DFT results

r²SCAN+rVV10 predicts that MnInSn2Te2 (P-3m1) has a magnetic moment per atom of 0.00 μB per atom.

DFT-r2SCAN gives Cs2InBi (Pbcm) a V/N of 45.5 Å³/atom.